compound & system & method & remark & result \\
\hline
amorphous indium zinc oxide with an atomic In:Zn ratio of 1:3 & O atom (bonded to 2 In and 2 Zn; 3.98 Å from the defect) at interstitial H (charge -1; as a hydroxyl; nearest metals Zn at 2.4 Å, Zn at 2.5 Å, Zn at 2.6 Å, Zn at 2.6 Å and Zn at 2.7 Å) & r²SCAN & such values missed their lab check; a learned potential made the glass; it may ionize in a larger cell; metals trap two of the electrons, and in HSE06 such forms are almost never as stable as charge +1 & quadrupole coupling C_Q of ¹⁷O 3.35 MHz; field-gradient asymmetry η 0.23 \\
amorphous indium gallium zinc oxide with an atomic ratio of In:Ga:Zn = 1:1:2 & O atom (bonded to 2 In and 3 Zn; to 2 In and 2 Zn without the defect; 3.19 Å from the defect) at an O vacancy (charge 0; the missing O was bonded to 2 In and 2 Zn; nearest metals Zn at 1.7 Å, In at 2.2 Å, In at 2.6 Å, Zn at 3.0 Å and Ga at 3.1 Å) & r²SCAN & such values missed their lab check; a learned potential made the glass & quadrupole coupling C_Q of ¹⁷O 1.88 MHz; field-gradient asymmetry η 0.41 \\
InGaZnO$_{4}$ with an amorphous structure & O atom (bonded to 1 In, 2 Ga and 1 Zn; to 2 Ga and 1 Zn without the defect; 3.10 Å from the defect) at an O vacancy holding one H (charge -1; as H on metal; the missing O was bonded to 1 In and 2 Ga; nearest metals Ga at 1.5 Å, Zn at 1.6 Å, Zn at 2.3 Å, Ga at 2.5 Å and Ga at 3.0 Å) & LAK on r2SCAN geometries & such values missed their lab check; a learned potential made the glass; metals trap two of the electrons, and in HSE06 such forms are almost never as stable as charge +1 & quadrupole coupling C_Q of ¹⁷O 3.18 MHz \\
amorphous indium gallium zinc oxide with an atomic ratio of In:Ga:Zn = 3:1:2 & O atom (bonded to 2 In, 1 Ga and 1 Zn; 3.50 Å from the defect) at interstitial H (charge -1; as a hydroxyl; nearest metals Zn at 2.3 Å, Ga at 2.4 Å, Zn at 2.7 Å, In at 2.8 Å and Ga at 2.8 Å) & LAK on r2SCAN geometries & such values missed their lab check; a learned potential made the glass; it may ionize in a larger cell; metals trap two of the electrons, and in HSE06 such forms are almost never as stable as charge +1; includes a lasting rearrangement of the glass & quadrupole coupling C_Q of ¹⁷O -1.84 MHz \\